First-principles data

1. D022 NbAl3 [I4/mmm], (001) surface, ending in NbAl over 2 Al and, on the other side, ending in 2 Al over NbAl: r²SCAN mean surface energy 2.26 J/m², mean tensile surface stress averaged over directions 1.7 N/m